Simulation summary

At the r2SCAN on HSE06 geometries level, the antimony–zinc complex (SbSi–ZnSi) in elemental silicon-I (charge 0, spin 1/2, about Cs symmetry, nucleus: Si with 4 Si at 2.36 to 2.37 Å, 2.36 Å from the atom with the most spin, mean of 2 alike) (remark: probably depends on the cell's size; the isotropic part lacks core polarization) shows an isotropic ²⁹Si hyperfine coupling a of -8.23 MHz and an axial ²⁹Si hyperfine coupling b (A∥ = a + 2b) of -4.27 MHz.
At the DFT-HSE06 level, a Si dangling bond (backed by three O) with added S near the interface of SiO2 on Si(001) (3.1 Å into the amorphous SiO2 from interface 1) (remark: one site in one model; the site was built around H, so may be tight; a lower structure may be missing; not checked against measurements) shows a passivation reaction energy (negative if exothermic) exchanging atoms with orthorhombic S8 (Fermi level at mid-gap of Si) of -1.51 eV and a passivation reaction energy (negative if exothermic) from H2S, releasing H2 (Fermi level at mid-gap of Si) of -1.08 eV.
At the ωB97M-V/SMD//B3LYP-D4 level, In–N bond rupture by aqueous HF attack on the [In(OH)3–NH2]⁻ cluster used to model InN in alkali (3 further explicit waters, etchant at 1 mol/L, a path on which the metal first binds the new group) (remark: this method missed its lab check; the change with temperature is unreliable; the metal has fewer neighbors than in many solids, so may react far more easily than its film; the metal may hold too few waters; ωB97M-V's barriers on metals are below measured ones) shows a Gibbs energy barrier at 80 °C (largest rise from the reactants or any minimum reached first) of 39.2 kJ/mol and a log10 of the Eyring rate per bond in s⁻¹ (80 °C, 1 mol/L of etchant) of 7.1.
At the DFT-r2SCAN level, an O vacancy filled by one H in amorphous In-Ga-Zn oxide, In:Ga:Zn atomic ratio 3:1:2 (charge +1, with H bonded to In at 1.82 Å, In at 1.94 Å, and 2.58 Å from the nearest O) (remark: a learned potential made the glass; this method's wavenumbers just missed their lab check) shows a highest harmonic wavenumber of H of 1503 cm-1 and a Bader charge of H of -0.42 e.
According to DFT-r2SCAN, the 12 O atoms (those within 4 Å of the defect) at an O vacancy (charge 0; the missing O was bonded to 2 In and 2 Zn; nearest metals In at 1.4 Å, Zn at 1.8 Å, In at 2.4 Å, Zn at 2.8 Å and In at 3.8 Å) in amorphous InGaZnO4 (a-InGaZnO4) (remark: not checked against measurements; a learned potential made the glass) has a mean initial-state O 1s binding-energy shift (relative to the same atoms without the defect) of -0.01 eV.
According to r2SCAN+rVV10, a wurtzite-phase GaN (0001) layer between two grounded Nb-terminated NbN (111) contacts (8 cation planes thick, rock-salt NbN strained to fit the film, single domain, planes counted from the interface that the polarization points away from) (remark: not checked against measurements; an interface reacted) has an out-of-plane polar cation-anion offset in cation plane 7 of 0.65 Å and an out-of-plane polar cation-anion offset in cation plane 8 of -1.89 Å.
At the r2SCAN on r2SCAN+rVV10 geometries level, the adsorbed product of the step O-H* + O-AlEt2* → (O)2AlEt* + C2H6 (earlier: AlEt3 monomer binds at O-H and loses Et as C2H6) on OH-terminated amorphous SiO2 (4.1 OH nm⁻²) (coverage 0.69 per nm²) (remark: one small patch, and a learned potential made the glass; the surface is metastable, as it has a lower form; the product may have lower forms) shows a shift of the vacuum level by the adsorbate (relative to the adsorbate-free surface) of -0.34 eV.
At the RPBE//rev-vdW-DF2 level, the MoCl(a) → Mo(a) + Cl(a) step on a hexagonal MoSi2(10-11) slab terminated by Si (remark: this method puts whole depositions too far uphill) shows a reaction energy (each species adsorbed separately) of 1.01 eV.
At the PBEsol ΔSCF on r2SCAN+rVV10 geometries level, a Cl atom (bonded to B) of intact adsorbed BCl3 on clean NiAl(110) surface (coverage 1.08 per nm²) (remark: not checked against measurements) shows a core-level Cl 2p3/2 binding-energy shift (relative to Cl bonded to B in gaseous BCl3, after adding the adsorbate-free surface's work function) of -3.20 eV.
At the CCSD(T)//ωB97X-D3(BJ) level, gas-phase dissociative attachment (e + Ru(O2CH)2 → O2CH + Ru(O2CH)⁻) (remark: not checked against measurements) shows a thermochemical threshold energy at 0 K of 3.53 eV.
At the RPBE//r2SCAN+rVV10 level, AlN(10-10), with one NH2 on each top Al and one H on each top N, after replacing 1.1 NH2 per nm² by F (0.93 nm² cell) shows a shift of the vacuum level from the unmodified surface (against the potential deep in the slab) of 0.26 eV.
At the optB88-vdW//rev-vdW-DF2 level, a (011)-oriented surface of orthorhombic hafnium monosilicide in Pnma (outer planes as cut: Si2/Si2/Hf2/Hf2 at depths of 0.0/0.7/1.5/2.2 Å, axes: 6.9 × 3.8 × 5.2 Å) (remark: not checked against measurements) shows a surface energy (at mid-range chemical potentials) of 2.02 J/m2.
At the scalar-relativistic r2SCAN level, the Nb–Sb pair (neutral atoms, isolated) (lowest electronic state found, classical scattering by the repulsive part of the potential, by centre-of-mass energy) (remark: not checked against measurements) shows a momentum-transfer cross section (at 100 eV) of 5.48 Å², a momentum-transfer cross section (at 300 eV) of 3.41 Å², a momentum-transfer cross section (at 1000 eV) of 1.88 Å² and a momentum-transfer cross section (at 3000 eV) of 1.02 Å².
According to ωB97X-D3(BJ), gaseous SnH(SiH3)⁻ (doublet, anion of: hydrido(silyl)tin) has a Sn-H distance (center to ligand) of 1.790 Å, a Sn-Si distance of 2.596 Å and a H-Sn-Si angle of 90 degrees.
According to ωB97M-V//ωB97X-D3(BJ), the prereaction complex for the ligand exchange WCl5(g) + Zn(C2H5)2(g) → W(C2H5)Cl4(g) + Zn(C2H5)Cl(g) (doublet) (remark: not checked against measurements; strong spin-orbit coupling is left out) has an enthalpy at 298 K relative to the separated reactants of -23.6 kJ/mol.
At the rev-vdW-DF2//r2SCAN+rVV10 level, tricarbonyl(trimethylenemethane)ruthenium adsorbed on a full inhibitor layer of (dimethylamino)trimethylsilane (bound by SiMe3(NMe2) → SiC5H14N* + ½ H2; 0.9 per nm²) on NiSi(010) without adsorbates, in the Pnma convention that takes b as the shortest axis (1.13 nm² cell) (remark: not checked against measurements; the slab has a lower form) shows a molecular adsorption energy (negative if bound) of -0.80 eV.
At the PBEsol + non-self-consistent spin-orbit coupling on rescaled r2SCAN geometries level, a freestanding 0.44-nm-thick (112)-oriented thin film of tetragonal niobium monophosphide in I4_1md (4 atomic layers, unlike faces with the top one Nb-terminated, 300 K, current along [11-1]) (remark: not checked against measurements; very sensitive to the Fermi level) shows a ballistic conductance per width of 0.373 G₀/nm, a ballistic conductance per cross-sectional area of 0.0666 ×10¹⁵ S/m², a ratio to the bulk's ballistic conductance per area of 1.89 and a ratio to the bulk's conductivity (at the same constant relaxation time) of 1.31.
At the DFT-r2SCAN level, hexagonal Hf5NiSn3 in P6_3/mcm shows a lattice constant a of 8.541 Å and a lattice constant c of 5.781 Å.
According to r2SCAN-D4//ωB97X-D3(BJ), the gas-phase abstraction VOCl3 + H → VOCl2 + HCl (remark: the same calculation in ωB97M-V missed its lab check on transition metals' reaction enthalpies) has a reaction enthalpy at 298 K of -73.5 kJ/mol.
At the r2SCAN+rVV10 level, indium-doped tetragonal HfO2 (space group P42/nmc) with In on 6.25% of its cation sites and compensating vacancies on 1.56% of its O sites (clamped to the polar phase's (111) plane at +2% biaxial strain, in its own lowest orientation, one quasi-random Hf30In2O63 cell) (remark: not checked against measurements; the tetragonal cell is distorted, and is tetragonal only on average) shows a shortest edge of the pseudocubic cell of 5.079 Å, a middle edge of the pseudocubic cell of 5.102 Å and a longest edge of the pseudocubic cell of 5.218 Å.
At the r2SCAN with semicore states level, an O atom (bonded to 2 In and 2 Zn at 1.95 to 2.17 Å) in amorphous In-Ga-Zn oxide (In:Ga:Zn = 2:1:1) (defect-free, quenched sample 6) (remark: such values missed their lab check; a learned potential made the glass) shows a quadrupole coupling C_Q of ¹⁷O of -2.08 MHz.
According to RPBE//rev-vdW-DF2, SiCl3CH2CHCH2* → SiCl2CH2CHCH2* + Cl* on the Si-terminated CoSi2(111) surface has an energy of the transition state relative to the gas-phase reactant of 1.85 eV.
According to harmonic transition-state theory on RPBE//rev-vdW-DF2, the reaction N2H4* → 2 NH2* on Mo(110) precovered with 1.7 PhEt per nm² (1.75 nm² cell, PhEt: ethylbenzene) (remark: the search may have missed a lower arrangement of the layer) has a log10 of the forward rate constant in s⁻¹ (200 °C) of 11.5, a log10 of the forward rate constant in s⁻¹ (300 °C) of 11.8, a log10 of the forward rate constant in s⁻¹ (400 °C) of 12.1 and a log10 of the backward rate constant in s⁻¹ (300 °C, per site at unit coverages) of -12.1.
At the RPBE//rev-vdW-DF2 level, SiCH3(ads) → CH3(ads) + Si(ads) on Si-terminated Mo3Si(110) shows an activation barrier from the adsorbed reactant of 1.19 eV.